Simulation summary

HSE06 run on Ca5ZnIn4 [P4/mmm] finished: calculated Eg = 0.00 eV
r²SCAN run on YMn4Si2 [Cmmm], (110) face, slab thickness = 14.7 Å finished: calculated Eg = 0.00 eV
rVV10 run on MgSnP [R-3m], (10-11) face, slab thickness = 7.6 Å finished: calculated Eg = 0.00 eV
HSE06 run on Zn2Cd2SSe2Te [Amm2] finished: calculated Eg = 1.44 eV
LDA run on PtPd5 [C2/m] finished: calculated Eg = 0.00 eV
HSE06 run on ScZrCo2 [Fm-3m] finished: calculated Eg = 0.00 eV
HSE06 run on BaMnP2Se8 [P-3], (10-10) face, slab thickness = 10.5 Å finished: calculated Eg = 0.56 eV
AM05 run on Zr2ZnC [Cmcm], (001) face, slab thickness = 9.1 Å finished: calculated Eg = 0.00 eV
vdW-DF-cx run on Nb2Ni2GeSi [Pmc21] finished: calculated Eg = 0.00 eV
HISS run on Zr6FeCo5 [Cmmm], (010) face, slab thickness = 6.7 Å finished: calculated Eg = 0.00 eV
HSE06 run on NbTi2SiC4 [P3m1], (11-20) face, slab thickness = 8.1 Å finished: calculated Eg = 0.00 eV
LDA run on In4AlAs3Sb2 [Cm], (010) face, slab thickness = 4.4 Å finished: calculated Eg = 1.40 eV
HSE06 run on Cd2ZnSeTe2 [Cm], (010) face, slab thickness = 8.8 Å finished: calculated Eg = 2.36 eV
HISS+SOC run on CsO3Br [R3m], (11-20) face, slab thickness = 9.7 Å finished: calculated Eg = 6.84 eV
HSE06 run on Ga5PAs4 [I-4m2] finished: calculated Eg = 1.53 eV [experiment: GaP0.2As0.8 (alloy, F-43m): band gap 1.67 eV (polycrystal, 1e+17 carriers per cm³, 300 K, direct, electroreflectance)]
HSE12 run on Zr3Sc3Sn2 [Fmmm] finished: calculated Eg = 0.00 eV
HSE12s run on NbMo2Al8 [C2/m], (100) face, slab thickness = 9.1 Å finished: calculated Eg = 0.00 eV
LDA run on La3NTeSe [P21/m], (110) surface, 3.8 Å film finished: calculated Eg = 0.00 eV
HSE06 run on HfZr5AlSb2 [Amm2] finished: calculated Eg = 0.00 eV
HISS run on Nb6Mo5Ru [Immm], (001) face, slab thickness = 13.5 Å finished: calculated Eg = 0.00 eV
PBEsol run on LaPtNi2Pd2 [Cmmm] finished: calculated Eg = 0.00 eV
HSE06 run on LaCu2P2 [P-3m1] finished: calculated Eg = 0.00 eV
PBEsol run on CoPtCu12 [R-3] (remark: not the ground state) finished: calculated Eg = 0.00 eV
evGW0@r2SCAN run on Rb2GeClI3 [Immm] finished: calculated Eg = 1.95 eV